## hydroxylated α-Al2O3(0001), with 5.1 terminal OH and 5.1 bridging OH per nm², surface Al atom (bonded to 6 O; 3.3 Å below the surface's top heavy atom; one of 14 alike)
r²SCAN ΔSCF on r²SCAN+rVV10 geometries results
Al 2p3/2 binding energy shift relative to the substrate peak: -0.26 eV
initial-state part of BE(Al 2p3/2) − BE(substrate Al 2p3/2): -0.38 eV
Al 2p3/2 core-level shift from the substrate line (final-state part only): 0.12 eV